RPBE gives zinc telluride (F-43m, no. 216) (under [110] uniaxial tensile stress) a true axial stress σ<sub>t</sub> under 15% tensile strain of 5.32 GPa, a true axial stress σ<sub>t</sub> under 17.5% tensile strain of 5.66 GPa, a true axial stress σ<sub>t</sub> under 20% tensile strain of 5.88 GPa, a true axial stress σ<sub>t</sub> under 22.5% tensile strain of 5.99 GPa, a true axial stress σ<sub>t</sub> under 25% tensile strain of 6.02 GPa and a true axial stress σ<sub>t</sub> under 27.5% tensile strain of 5.96 GPa.

HSE06 gives oxygen vacancy with incorporated fluorine near the interface between amorphous Al<sub>2</sub>O<sub>3</sub> and the amorphous SiO<sub>2</sub> beneath it (in the amorphous Al<sub>2</sub>O<sub>3</sub>, 1.2 Å away from interface 2) (remark: one site in one model; not checked against measurements) a binding energy (positive if bound) relative to interstitial F 4.7 Å into the amorphous SiO<sub>2</sub>, Fermi level at the CBM of amorphous Al<sub>2</sub>O<sub>3</sub> of -1.74 eV.

PBEsol on r2SCAN geometries gives the Pt<sub>Rh</sub> defect in rhodium aluminide (Pm-3m, no. 221) (chemical potentials bounded by the elemental phases or spontaneous vacancy formation, competing compounds not considered) (remark: not checked against measurements) a solution energy of Pt under Rh-rich conditions, relative to bulk Pt of 0.50 eV and a solution energy of Pt under Al-rich conditions, relative to bulk Pt of -1.43 eV.

HSE06 gives the Li<sub>i</sub>–In<sub>Hf</sub> complex in monoclinic hafnia (P2<sub>1</sub>/c, no. 14) (charge +1, spin 1/2, about C1 symmetry, nucleus: O with 2 Hf at 2.07 to 2.11 Å, 1 In at 2.28 Å and 1 O at 2.33 Å, 2.33 Å from the atom with the most spin) a ¹⁷O A<sub>iso</sub> of -51.5 MHz, an electron–nuclear dipolar coupling constant T for ¹⁷O (A∥ = A<sub>iso</sub> + 2T) of -70.4 MHz, a ¹⁷O C<sub>Q</sub> of -8.53 MHz, a η<sub>EFG</sub> of 0.37, a Voronoi atomic spin population ρ of 0.436 electrons and a PAW-sphere s spin population of the atom of 0.009 electrons.

r2SCAN+rVV10 gives antipolar o-Hf<sub>0.5</sub>Zr<sub>0.5</sub>O<sub>2</sub> (Pbca) with 12.5% Y cation substitution compensated by 3.12% vacancies on the O sublattice (film constrained in plane to the (111) net of the polar phase, biaxially strained by -2%, own lowest-energy orientation, alloy modeled by one Hf<sub>14</sub>Zr<sub>14</sub>Y<sub>4</sub>O<sub>62</sub> SQS) an ECN of O of 3.4 and an average bond length of O of 2.134 Å.

rev-vdW-DF2 predicts that the band of the symmetric Si-Cl stretch of Cl bonded to Si (mixed with the Si-Si stretch of Si bonded to three Cl and Si; the higher in wavenumber of 2 such; one mode per cell) at the reacting site after the step SiHCl3(g) → SiCl3* + H* (at the two atoms of one dimer (bare Si and bare Si)) on bare silicon (001) surface with a 2×1 reconstruction (A<sub>cell</sub> = 2.4 nm²) (remark: not checked against measurements; the product may have lower forms) has an infrared intensity I<sub>⊥</sub> (per cell, field perpendicular to the surface plane) of 6.2 km/mol.

r2SCAN molecular dynamics predicts that the recoil ejection of H2O from the surface of hydroxylated monoclinic ZrO2(-111), with 2.3 terminal OH, 2.3 bridging OH and 2.3 H2O per nm² (kick along the outward normal to the group H2O as a whole, which has 1 O-Zr bond to the surface and whose O lies 0.23 Å below the highest atom, 1.33 nm² cell at 0 K, one trajectory after a recoil of 1.494 eV) (remark: may be off, as the trajectory didn't conserve energy well) has a height gain of the H<sub>2</sub>O after 13.3 fs of 0.50 Å, a height gain of the H<sub>2</sub>O after 29.8 fs of 1.02 Å, a height gain of the H<sub>2</sub>O after 49.3 fs of 1.52 Å, a height gain of the H<sub>2</sub>O after 71.8 fs of 2.00 Å and a height gain of the H<sub>2</sub>O after 98.8 fs of 2.51 Å.

ωB97X-D3(BJ) predicts that gaseous TePh2⁺ (doublet, cation of: diphenyltellurium) has a zero-point energy correction of 4.986 eV.

rev-vdW-DF2 predicts that solid B3N9Cl6 (SMILES N#[N+]N1[B-](Cl)(Cl)N([N+]#N)[B-](Cl)(Cl)N([N+]#N)[B-]1(Cl)Cl) (molecular crystal, space group P21/c, 4 formula units per primitive cell) (remark: this method missed its lab check on differences between like compounds; this functional's sublimation energies depend on the pseudopotentials) has a static-lattice sublimation energy of 102.7 kJ/mol, a molar sublimation enthalpy Δ_subH_m(298 K) of 97.8 kJ/mol, an energy required to separate the crystal into isolated molecules frozen at their crystal geometry of 104.5 kJ/mol and a negative of the intramolecular strain energy in the crystal of -1.8 kJ/mol.

HSE06 (partly with r2SCAN force constants) + T-matrix and Boltzmann transport gives the Cr<sub>Ga</sub> defect in beta-gallium(III) oxide (C2/m, no. 12) (octahedrally coordinated Ga site, +1 charge state, spin with 2 unpaired electrons, without carrier scattering, 1e20 cm⁻³ defects, averaged over crystal directions) (remark: the same calculation in r2SCAN missed its lab check on dopants that give free carriers; the defect's scattering is probably a little low; leaves out scattering by the defect's spin or reorientation; the change in the bonds probably reaches beyond the atoms calculated) a lattice thermal conductivity (T = 300 K, boundary mean free path Λ<sub>b</sub> = 20 nm) of 5.16 W/m·K, a lattice thermal conductivity (T = 300 K, boundary mean free path Λ<sub>b</sub> = 100 nm) of 7.91 W/m·K and a lattice thermal conductivity (T = 300 K, boundary mean free path Λ<sub>b</sub> = 1000 nm) of 11.6 W/m·K.

r2SCAN on HSE06 geometries gives interstitial Ir in α-quartz SiO2 (P3221) (charge +2, spin 1/2, about C1 symmetry, nucleus: O with 2 Si at 1.68 Å and 1 Ir at 2.01 Å, 2.01 Å from the atom with the most spin) (remark: in a test radical the isotropic part was over 25% off the all-electron value) a ¹⁷O A<sub>iso</sub> of -3.80 MHz and an electron–nuclear dipolar coupling constant T for ¹⁷O (A∥ = A<sub>iso</sub> + 2T) of -2.85 MHz.

HSE06 on r2SCAN geometries predicts that an O atom (bonded to 4 In; 3.36 Å from the defect) at an O vacancy (charge +2; the missing O was bonded to 1 In and 3 Zn; nearest metals Zn at 2.2 Å, In at 2.3 Å, Zn at 2.3 Å, Zn at 2.9 Å and Zn at 3.7 Å) in amorphous mixed oxide of indium, gallium and zinc in the atomic proportions 5:1:6 (remark: such values missed their lab check; a learned potential made the glass; includes a lasting rearrangement of the glass) has a ¹⁷O quadrupolar coupling constant C_Q of -1.74 MHz.